DFT results

At the r²SCAN level, an O atom (bonded to 1 In and 2 Ga; 3.26 Å from the defect) at an O vacancy (charge +2; the missing O was bonded to 1 In, 1 Ga and 2 Zn; nearest metals Zn at 2.1 Å, In at 2.2 Å, Zn at 2.3 Å, Ga at 2.6 Å and Ga at 3.6 Å) in amorphous InGaZnO4 generated with a cooling rate of 3 K/ps (remark: not checked against measurements; a learned potential made the glass; includes a lasting rearrangement of the glass; without the cell's charged background, about 0.2 eV higher per unit of positive charge; with the core hole its sign may differ) shows an O 1s binding energy shift in the initial-state approximation, relative to the O mean in the pristine film of 0.00 eV and an O 1s BE shift (initial state only, same atom, defective minus pristine) of -0.37 eV.